GaVO<sub>4</sub> in I-4 was studied in r2SCAN (remark: doubtful: two programs disagree under PBEsol), where its orientationally averaged effective hole mass (harmonic average) equals 5.197 m₀.

RbSrBiBr<sub>6</sub> in P312 was studied in PBEsol, where its elastic constant C<sub>33</sub> equals 7.72 GPa, its elastic constant C<sub>44</sub> equals 4.43 GPa, its ν<sub>VRH</sub> equals 0.338, its polycrystalline P-wave velocity equals 1.910 km/s, its polycrystalline transverse sound velocity equals 0.946 km/s and its elastic-constant Debye temperature T<sub>D</sub> equals 91.85 K.

Within PBEsol, YNi2Ga4 in I4/mmm (remark: without LO-TO splitting) is found to have an ω<sub>max</sub>(Γ) of 266 cm-1.

Within PBEsol+U, Cd<sub>2</sub>Zn<sub>3</sub>STe<sub>4</sub> in R3m (remark: doubtful: the gap is so narrow that the bands may be inverted) is found to have an electron effective mass m* of 0.07 m₀.

Pb<sub>3</sub>FeNb<sub>2</sub>O<sub>9</sub> in P-3m1 (at the lattice parameters of Ba<sub>3</sub>FeNb<sub>2</sub>O<sub>9</sub>) was studied in PBEsol (remark: without LO-TO splitting), where its ω<sub>max</sub>(Γ) equals 725 cm-1.

Sc<sub>5</sub>FeTe<sub>6</sub> in P-31m was studied in PBEsol+SOC, where its magnetization M equals 0.22 μB/atom.

Sc6As2PSe3 in C2/m (-1.2% uniaxial strain along [100]) was studied in PBEsol, where its DOS near E<sub>F</sub> (about ±0.4 eV) equals 0.393 states/eV per atom, its energy difference ΔE with respect to the unstrained lattice equals 1.321 meV per atom and its longitudinal stress in uniaxial tension (+) or compression (−) equals -1.816 GPa.

Within PBEsol, B<sub>2</sub>CS in I-42d is found to have an elastic constant C<sub>13</sub> of 108.0 GPa, an elastic constant C<sub>33</sub> of 477.9 GPa, an elastic constant C<sub>44</sub> of 249.3 GPa, a ν<sub>VRH</sub> of 0.130, a polycrystalline P-wave velocity of 12.79 km/s and a polycrystalline transverse sound velocity of 8.341 km/s.

Ta<sub>2</sub>TiMo<sub>3</sub> in P4/mmm was studied in PBEsol, where its elastic constant C<sub>33</sub> equals 322.7 GPa, its elastic constant C<sub>44</sub> equals 40.71 GPa, its direction-averaged Drude plasma frequency equals 7.556 eV, its ab-plane unscreened plasma frequency equals 7.689 eV, its c-axis Drude plasma frequency equals 7.283 eV and its direction-averaged ρλ equals 5.566 10⁻¹⁶ Ω m².

Within PBEsol, LaYO<sub>3</sub> in R-3 is found to have an elastic constant C<sub>33</sub> of 135.7 GPa, an elastic constant C<sub>44</sub> of 47.02 GPa, a ν<sub>VRH</sub> of 0.330, a polycrystalline P-wave velocity of 5.684 km/s, a polycrystalline transverse sound velocity of 2.866 km/s and an elastic-constant Debye temperature T<sub>D</sub> of 382.5 K.

Within HSE06, Cs<sub>2</sub>CdO<sub>2</sub> in I4/mmm is found to have a computed E<sub>g</sub> of 3.02 eV.

Within optB88-vdW, SnCN<sub>2</sub> in P6<sub>3</sub>/mmc is found to have a DOS near E<sub>F</sub> (about ±0.2 eV) of 0.039 states/eV per atom.

Within MEAM (force field), CrMn2Ni in Fm-3m (+3.6% biaxial strain in the (001) plane) (remark: without LO-TO splitting) is found to have an ω<sub>max</sub>(Γ) of 252 cm-1.

Within PET-OMAD-S (machine-learned potential), HgPbS2 in P-4m2 (at 1 GPa) (remark: without LO-TO splitting) is found to have an ω<sub>max</sub>(Γ) of 253 cm-1.

Within LDA, BeO in P42/mnm is found to have an onset of the high-absorption region (α ≥ 10/μm) of 8.035 eV, a reflectivity R(λ = 589 nm) of 7.344 %, a RI at 589 nm of 1.744, a k (589 nm) of 0.000, a RI at 193 nm of 1.926 and a k (193 nm) of 0.000. In experiments on BeO (bromellite (wurtzite type), P63mc), the refractive index is 1.719 (at 589 nm).

Mn<sub>2</sub>CoAl in F-43m (ε_[001] = +0.5%, uniaxial) was studied in r2SCAN, where its calculated density equals 6.309 g/cm3, its ⟨d<sub>NN</sub>⟩ equals 2.558 Å, its smallest first-neighbour distance of aluminum equals 2.558 Å, its longest Al–X distance (X = first-shell neighbor) equals 2.558 Å and its average transverse strain equals -0.232 %.